HSE06 run on TiSiO4 (P21/c), (001) surface, 9.5 Å film finished: mean distance to the nearest neighbour = 1.754 Å, distance between the film's outermost nuclei = 8.443 Å, shortest distance between two atoms = 1.673 Å
r²SCAN run on CdGa4Bi4S(0 1 0) surface (#160), 4.4 Å slab finished: mean distance to the nearest neighbour = 2.592 Å, distance between the film's outermost nuclei = 3.018 Å, shortest distance between two atoms = 2.251 Å
r²SCAN run on Y2Al (Pnma), (010) surface, 5.1 Å film finished: mean distance to the nearest neighbour = 3.095 Å, distance between the film's outermost nuclei = 3.185 Å, shortest distance between two atoms = 3.060 Å
r²SCAN run on Cu4Si(1 1 0) surface (#87), 4.0 Å slab finished: mean distance to the nearest neighbour = 2.393 Å, distance between the film's outermost nuclei = 2.718 Å, shortest distance between two atoms = 2.377 Å
r²SCAN run on CoNi4(10-11) surface (#166), 6.3 Å slab finished: mean distance to the nearest neighbour = 2.386 Å, distance between the film's outermost nuclei = 5.677 Å, shortest distance between two atoms = 2.375 Å
GGA-PBEsol run on Pt3Zn2, (0001) surface slab, film thickness ~11 Å, {111}-oriented with respect to the parent cubic axes, Rh in place of the outermost Pt finished: mean distance to the nearest neighbour = 2.553 Å, height between the outermost atoms = 8.112 Å, distance from a replaced site to the nearest atom of the rest of the film = 2.525 Å
GGA-PBEsol run on UCuGa(10-10) surface (#194), 7.9 Å slab finished: mean distance to the nearest neighbour = 2.593 Å, distance between the film's outermost nuclei = 6.600 Å, shortest distance between two atoms = 2.512 Å
r²SCAN run on V3Mo (Cmcm), (010) surface, 4.2 Å film finished: mean distance to the nearest neighbour = 2.357 Å, distance between the film's outermost nuclei = 2.053 Å, shortest distance between two atoms = 2.321 Å
GGA-PBEsol run on ZrTaC2(0 1 0) surface (#12), 8.0 Å slab finished: mean distance to the nearest neighbour = 2.173 Å, distance between the film's outermost nuclei = 6.499 Å, shortest distance between two atoms = 2.073 Å
r²SCAN run on Sc2Cu2Sn(1 0 1) surface (#127), 4.7 Å slab finished: mean distance to the nearest neighbour = 2.578 Å, distance between the film's outermost nuclei = 3.558 Å, shortest distance between two atoms = 2.424 Å
GGA-PBEsol run on La2OSe2 (Cmc21), (110) surface, 4.0 Å film finished: mean distance to the nearest neighbour = 2.476 Å, distance between the film's outermost nuclei = 3.958 Å, shortest distance between two atoms = 2.166 Å
r²SCAN run on Zr4RuRh(1 0 1) surface (#123), 9.4 Å slab finished: mean distance to the nearest neighbour = 2.686 Å, distance between the film's outermost nuclei = 8.410 Å, shortest distance between two atoms = 2.519 Å
r²SCAN run on Ti3FeIr2(1 1 0) surface (#123), 4.1 Å slab finished: mean distance to the nearest neighbour = 2.537 Å, distance between the film's outermost nuclei = 2.442 Å, shortest distance between two atoms = 2.401 Å
r²SCAN run on TiNb2Ge2(1 0 0) surface (#127), 10.1 Å slab finished: mean distance to the nearest neighbour = 2.612 Å, distance between the film's outermost nuclei = 8.849 Å, shortest distance between two atoms = 2.573 Å
r²SCAN run on V3Cr2(0 0 1) surface (#139), 7.3 Å slab finished: mean distance to the nearest neighbour = 2.436 Å, distance between the film's outermost nuclei = 5.483 Å, shortest distance between two atoms = 2.410 Å
r²SCAN run on TiCoP (Pnma), (001) surface, 6.8 Å film finished: mean distance to the nearest neighbour = 2.309 Å, distance between the film's outermost nuclei = 5.598 Å, shortest distance between two atoms = 2.173 Å
r²SCAN+rVV10 run on ScTl5S4 (C2/m), sheet, 1 layer finished: mean distance to the nearest neighbour = 2.755 Å, height between the outermost atoms = 6.368 Å, lattice constant a = 3.877 Å, lattice constant b = 8.293 Å
r²SCAN+D3(BJ) run on 4Hb-tantalum disulphide, nanosheet, 2L finished: mean distance to the nearest neighbour = 2.466 Å, height between the outermost atoms = 9.019 Å, mean spacing of the layers = 5.947 Å
HSE06 run on Rb2TeBr4I2(1 0 1) surface (#87), 19.1 Å slab finished: mean distance to the nearest neighbour = 2.945 Å, distance between the film's outermost nuclei = 16.70 Å, shortest distance between two atoms = 2.685 Å
r²SCAN run on PbSn5Te6(0 1 0) surface (#12), 13.4 Å slab finished: mean distance to the nearest neighbour = 2.997 Å, distance between the film's outermost nuclei = 11.62 Å, shortest distance between two atoms = 2.956 Å
r²SCAN run on O3-sodium titanium disulfide(11-20) surface, 13.9 Å slab finished: mean distance to the nearest neighbour = 2.494 Å, distance between the film's outermost nuclei = 12.78 Å, shortest distance between two atoms = 2.307 Å
GGA-PBEsol run on Mo2RuNi, (100) surface slab, thickness ≈ 8 Å, indexed as {110} in the underlying tetragonal cell, Cu substituted for the outermost Ni finished: mean distance to the nearest neighbour = 2.576 Å, height between the outermost atoms = 5.552 Å, distance from a replaced site to the nearest atom of the rest of the film = 2.600 Å
r²SCAN run on BeSnSb2(1 1 0) surface (#122), 14.9 Å slab finished: mean distance to the nearest neighbour = 2.539 Å, distance between the film's outermost nuclei = 13.53 Å, shortest distance between two atoms = 2.409 Å
GGA-PBEsol run on Co2PtNi3Al6, (100) surface slab, thickness ≈ 12 Å, indexed as {102} in the underlying tetragonal cell, Cu substituted for the outermost Co finished: mean distance to the nearest neighbour = 2.463 Å, height between the outermost atoms = 10.64 Å, distance from a replaced site to the nearest atom of the rest of the film = 2.557 Å
r²SCAN run on PtAu3In2(1 0 0) surface (#12), 12.7 Å slab finished: mean distance to the nearest neighbour = 2.731 Å, distance between the film's outermost nuclei = 11.72 Å, shortest distance between two atoms = 2.681 Å
r²SCAN+D3(BJ) run on GaSnTe (#166), nanosheet, 2L finished: mean distance to the nearest neighbour = 2.650 Å, height between the outermost atoms = 20.71 Å, mean spacing of the layers = 12.08 Å
r²SCAN run on Mg6RhAg2 (P-3m1), (0001) surface, 8.7 Å film finished: mean distance to the nearest neighbour = 2.717 Å, distance between the film's outermost nuclei = 7.451 Å, shortest distance between two atoms = 2.524 Å
r²SCAN+D3(BJ) run on ordered W0.5Mo0.5S1.5Se0.5 (#8), nanosheet, 1-layer finished: mean distance to the nearest neighbour = 2.422 Å, height between the outermost atoms = 3.269 Å, lattice constant a = 3.202 Å, lattice constant b = 5.546 Å
HSE06 run on ordered Mg0.4Cd0.4Zn0.2S(0 1 0) surface (#8), 4.0 Å slab finished: mean distance to the nearest neighbour = 2.341 Å, distance between the film's outermost nuclei = 2.584 Å, shortest distance between two atoms = 2.254 Å
GGA-PBEsol run on V2Rh3(0 1 0) surface (#71), 5.4 Å slab finished: mean distance to the nearest neighbour = 2.531 Å, distance between the film's outermost nuclei = 3.559 Å
GGA-PBEsol run on Ge3Te4, (001) surface slab, ~12 Å thick, outermost Te replaced by S finished: mean distance to the nearest neighbour = 2.687 Å, height between the outermost atoms = 9.020 Å, distance from a replaced site to the nearest atom of the rest of the film = 2.454 Å
r²SCAN run on SrPd2Al(1 0 0) surface (#59), 8.6 Å slab finished: mean distance to the nearest neighbour = 2.659 Å, distance between the film's outermost nuclei = 6.577 Å, shortest distance between two atoms = 2.474 Å